Simulation summary

Task: estimate the MACE-MPA-0 (machine-learned potential) result for Fe6GeZn in P2/m, monoclinic.
Answer: G_VRH 46.44 GPa, Young's modulus (Voigt–Reuss–Hill average) 126.1 GPa, Poisson's ratio (Hill) 0.358, polycrystalline P-wave velocity 5.163 km s⁻¹, S-wave velocity of the polycrystalline material 2.429 km s⁻¹ and Debye temperature from elastic constants 350.9 K

Q: What does GGA-PBEsol give for SnSi5Ge5C in Pm (+2% uniaxial strain along [100], other dimensions held)?
A: The average nearest-neighbor distance is 2.271 Å, the shortest Sn–neighbor distance in the first coordination shell is 2.230 Å and the maximum distance from Sn to its first-shell neighbors is 2.230 Å.

Q: What does GFN1-xTB (tight binding) give for CuAu-ordered Ga2PAs in P-4m2 (+1% biaxial strain in the (001) plane, other dimensions held)?
A: The ΔE vs. the undeformed cell is 1.996 meV atom⁻¹ and the average of the two in-plane principal stresses (tension taken as positive) is 1.348 GPa.

Task: estimate the GGA-PBEsol result for CdMgS2 in R3m, rhombohedral ((10-10) plane strained biaxially by -3%).
Answer: ΔE vs. the undeformed cell 11.02 meV atom⁻¹ and average of the two in-plane principal stresses (tension taken as positive) -2.381 GPa

Task: estimate the rSCAN result for S3Se3TiZr2 in P3m1, trigonal (remark: doubtful: the gap is so narrow that the bands may be inverted).
Answer: conduction-band effective mass 0.65 m₀

Q: What does HSE06@PBE give for In2SSe in R3m, rhombohedral ((0001) plane strained biaxially by +2.25%)?
A: The calculated smallest valence-to-conduction band gap at the same k-point is 0.365 eV.

Task: estimate the PBE+D3(BJ) result for BiAlO3 in P63/mmc.
Answer: harmonic average of the effective mass of holes over crystal directions 1.245 m₀

Q: What does PBE+D3(BJ) give for GaGeSb3SnTe8 in Pm, monoclinic ([010] axis strained uniaxially by -2.4%)?
A: The lattice parameter a is 7.301 Å, the unit-cell edge length b is 4.062 Å, the unit-cell parameter c is 13.74 Å, the mass density is 6.809 g/cm3, the average nearest-neighbor distance is 2.910 Å and the shortest Sn–neighbor distance in the first coordination shell is 2.999 Å.